Formula & Space group & Theory & Remark & ΔE_f [eV/atom] & lab value \\
\hline
monoclinic Co-Pt-Al compound Co2Pt2Al & C2/m, #12 & optB88-vdW & doubtful: it includes the strain energy of another functional's geometry & -0.37 & - \\
trigonal Sn2WS5Se & P3m1, #156 & r²SCAN+rVV10 & - & -0.50 & - \\
tetragonal Sr2InO3F & P4/nmm, #129 & GGA-PBEsol & - & -2.59 & - \\
Ti2AgH2 & I4/mmm & OFR2 & - & -0.27 & - \\
monoclinic MgNbVO2F8 & Cm, #8 & rVV10 & - & -3.11 & - \\
tetragonal Hf-Pt-Ga compound HfPt6Ga & P4/mmm, #123 & GGA-PBEsol & - & -0.79 & - \\
Th2NSbO & P3m1 & HSE & doubtful: it includes the strain energy of another functional's geometry & -2.22 & - \\
tetragonal InB4P4Sb & I-4, #82 & LAK & doubtful: it includes the strain energy of another functional's geometry & -0.10 & - \\
Y5InN6 & P2/m & vdW-DF2 & doubtful: it includes the strain energy of another functional's geometry & -1.46 & - \\
orthorhombic Zr-Zn-Sn compound Zr2Zn2Sn & Cmmm, #65 & PET-OMat-S (machine-learned potential) & - & -0.37 & - \\
monoclinic scandium indium selenide ScInSe3 & P21/m, #11 & GGA-PBEsol & - & -1.09 & - \\
RbTaSI4 & C2 & r²SCAN+D3(BJ) & - & -1.21 & - \\
tetragonal In4AsPBi2 & I-4, #82 & GGA-PBEsol & - & -0.05 & - \\
tetragonal Ba2GaO3Br & P4/nmm, #129 & MACE-MPA-0+D3(BJ) (machine-learned potential) & - & -2.55 & - \\
rhombohedral sodium titanium bismuth oxide NaTi2BiO6 & R3, #146 & TM & - & -2.55 & - \\
trigonal BaTiP2O8 & P-3m1, #164 & HSE & - & -2.86 & - \\
trigonal barium silver sulfide BaAg2S2 & P-3m1, #164 & PET-MAD-S 1.6 (machine-learned potential) & - & -1.08 & - \\
cubic Nb-Ni compound NbNi3 & Pm-3n, #223 & r²SCAN-L & - & -0.22 & NbNi3 (δ): formation enthalpy = -130 kJ/mol \\
CaIrP & P-6m2 & PET-OMat-S (machine-learned potential) & - & -0.93 & - \\
Zr3PtS3Se5 & P3m1 & rVV10 & - & -1.18 & - \\
trigonal InGa3N2As2 & P3m1, #156 & LDA & - & -0.10 & - \\
tetragonal iridium indium germanide Ir2InGe & P4/mmm, #123 & r²SCAN & - & -0.12 & - \\
tetragonal Mg3GeS4 & I-42m, #121 & r²SCAN+rVV10 & - & -1.22 & - \\
monoclinic Cu3TaSe2STe & Cm, #8 & r²SCAN+D3(BJ) & doubtful: it includes the strain energy of another functional's geometry & -0.53 & - \\